DFT results

At the r2SCAN level, Cu5 Rh6 Sb1 (Cmmm) shows a states at Fermi level with spin-orbit coupling of 1.06 per eV per atom.

According to r2SCAN, Ca1 Cu1 Ga6 (P4/mmm) has a calculated band gap of 0.0 eV.

At the r2SCAN level, Ba2 Ge3 Pt4 Sn1 (P-4m2) shows an electrons per atom (filled shells, Ba 5p) of 6.0, a band centre from the Fermi level (filled shells, Ba 5p) of -13.22 eV, an electrons per atom (filled shells, Pt 5d) of 9.1, a band centre from the Fermi level (filled shells, Pt 5d) of -3.42 eV, an electrons per atom (filled shells, Sn 5s) of 1.5 and a band centre from the Fermi level (filled shells, Sn 5s) of -7.49 eV.

According to r2SCAN, SrIrGe2 (Cmcm) has a resistivity times mean free path along worst axis of 26.9 ×10⁻¹⁶ Ω m².

At the r2SCAN level, Cu1 In2 O6 Sb1 (R3) shows a mean Bader charge (Cu) of 0.75 e, a mean Bader charge (In) of 1.98 e, a mean Bader charge (Sb) of 2.97 e and a mean Bader charge (O) of -1.28 e.

At the r2SCAN level, Au1 Ca1 Ga1 In1 (Cmc21) shows a plasma frequency of 4.43 eV, a rms Fermi velocity of 7.85 ×10⁵ m/s, a resistivity times mean free path of 21.1 ×10⁻¹⁶ Ω m², a lowest plasma frequency of 3.70 eV, a highest plasma frequency of 5.13 eV and a resistivity times mean free path along best axis of 15.7 ×10⁻¹⁶ Ω m².

At the r2SCAN level, PuRu2Si2 (I4/mmm) shows a mean Bader basin volume (Pu) of 19.8 Å³, a mean Bader basin volume (Ru) of 18.6 Å³ and a mean Bader basin volume (Si) of 13.7 Å³.

At the r2SCAN level, La3Ga2Al (P4/mmm) shows a wavelength (dip in reflectance) of 610 nm and a reflectance (dip in reflectance) of 57 %.

At the r2SCAN level, ZrCuAg (P-6m2) shows a colour CIELAB (L*) of 83, a colour CIELAB (a*) of 1, a colour CIELAB (b*) of 2 and a colour CIELAB (C*) of 2.

At the r2SCAN level, Sr6Pd2Zn (P-31m) shows a mean Bader basin volume (Sr) of 30.6 Å³, a mean Bader basin volume (Pd) of 52.8 Å³ and a mean Bader basin volume (Zn) of 76.7 Å³.

At the r2SCAN+rVV10 level, RbNa2TaSe4 (I-42m) shows an electron density of states mass of 1.1 m_e, an effective density of conduction states at 300 K of 3.1e+19 per cm³, a distance to the next conduction band of 0.05 eV, a hole mass of 1.6 m_e, a hole density of states mass of 3.1 m_e and an effective density of valence states at 300 K of 1.4e+20 per cm³.

At the r2SCAN level, Ba1 In2 Sn8 (C2/m) shows a plasma frequency of 4.73 eV, a rms Fermi velocity of 7.88 ×10⁵ m/s, a resistivity times mean free path of 18.5 ×10⁻¹⁶ Ω m², a lowest plasma frequency of 3.17 eV, a highest plasma frequency of 5.90 eV and a resistivity times mean free path along best axis of 12.1 ×10⁻¹⁶ Ω m².

At the r2SCAN level, F9 Hg2 Rb3 Zn1 (P-3m1) shows a volume of 17 Å³/atom.

According to r2SCAN, Y2O2(CN2) (P63/mmc) has a field gradient Vzz (Y) of 5.76 ×10²¹ V/m², a field gradient's asymmetry (Y) of 0.00, a field gradient Vzz (C) of -4.23 ×10²¹ V/m², a field gradient's asymmetry (C) of 0.00, a field gradient Vzz (O) of -0.71 ×10²¹ V/m² and a field gradient's asymmetry (O) of 0.00.

According to HSE06, As5 Nb4 Rh5 (I-4) has a calculated least direct gap of 1.74 eV and a calculated band gap with spin-orbit coupling of 1.46 eV.

At the r2SCAN level, Sc2O2S (scandium oxysulphide) (P63/mmc) shows an electron density of states mass of 1.3 m_e, an effective density of conduction states at 300 K of 3.8e+19 per cm³, a distance to the next conduction band of 0.23 eV, a hole mass of 1.0 m_e, a hole density of states mass of 2.4 m_e and an effective density of valence states at 300 K of 9.2e+19 per cm³.

At the r2SCAN level, H4 Li2 Pt1 (I4/mmm) shows an electrons per atom (filled shells, Pt 5d) of 9.1, a band centre from the valence band top (filled shells, Pt 5d) of -1.68 eV, an electrons per atom (filled shells, H 1s) of 1.3 and a band centre from the valence band top (filled shells, H 1s) of -2.93 eV.

At the HSE06 level, Cs2 I6 Mo1 (Fm-3m) shows a sizes of the largest moments within atomic spheres (Mo) of 1.73 μB.

According to r2SCAN+rVV10, C12H28N6NiS2 (P-1) has a mean electron mass of 21.00 m_e.

At the r2SCAN+U level, Au1 Cr1 O4 (P21/m) shows a bulk over shear modulus of 1.97, a longitudinal sound speed of 2.84 km/s, a transverse sound speed of 1.56 km/s, a mean sound speed of 1.74 km/s, a Debye temperature of 212 K and a minimum lattice thermal conductivity of 0.56 W/(m K).

According to r2SCAN+U, CuFe2(PO4)3 (C2/c) has a resistivity times mean free path along worst axis of 179 ×10⁻¹⁶ Ω m² and a spin polarisation of current of 52 %.

At the r2SCAN+U level, TlCoF5 (C2/c) shows a nearest neighbours (Co–F) of 2.00 Å and a nearest neighbours (Tl–F) of 2.09 Å.

At the r2SCAN+rVV10 level, ordered Mg0.25Cd0.75Te (I-42m) shows a field gradient Vzz (Mg) of 0.00 ×10²¹ V/m², a field gradient Vzz (Te) of -9.32 ×10²¹ V/m² and a field gradient's asymmetry (Te) of 0.01.

At the r2SCAN level, Ga2 Li1 Pd1 (Fm-3m) shows a mean Bader basin volume (Li) of 3.2 Å³, a mean Bader basin volume (Pd) of 20.6 Å³ and a mean Bader basin volume (Ga) of 16.6 Å³.